Computed values

Crystal  Space group  Functional  Result
monoclinic AgMgInS3  Cm, no. 8  r²SCAN+rVV10  incompressibility 61 GPa
Ag2HgGeTe2S2  C2  DFT (r2SCAN)  heat of formation -0.18 eV atom⁻¹
monoclinic AgZnGaTe3  Cm, no. 8  Boltzmann equation in r²SCAN+rVV10  wave-like tunneling fraction of the lattice thermal conductivity at 300 K from the Boltzmann transport equation with r2SCAN 2.16 %; ratio of largest to smallest principal lattice thermal conductivity at 300 K from the phonon Boltzmann equation at the r²SCAN level 1.38; κ_lat along the lowest-conductivity axis (T = 300 K, BTE, r²SCAN) 2.51 W/(m·K); average frequency-normalised phonon linewidth at 300 K (Boltzmann transport, r2SCAN) 2.18 %; isotropic average of the lattice thermal conductivity tensor at 300 K (Boltzmann transport, r2SCAN meta-GGA) 2.91 W/(m·K); direction-averaged lattice thermal conductivity κL for 20 nm grains at 300 K from dispersion-corrected r2SCAN 1.044 W/(m·K)
trigonal Y3C2  P-3m1, no. 164  DFT (r2SCAN)  minimum eigenvalue of the electron-phonon resistivity tensor ρe-ph at 300 K 29.47 μΩ cm